DFT results

When a neutral silicon vacancy in antifluorite Mg2Si (24-atom supercell) is calculated with hybrid DFT (HSE06), the calculated gap between filled and empty levels is 0.000 eV.
We ran DFT (LDA) on GeSb2S4 [R3m, No. 160] and found that its calculated gap between filled and empty levels is 0.180 eV and its calculated widest gap near the Fermi level is 0.210 eV.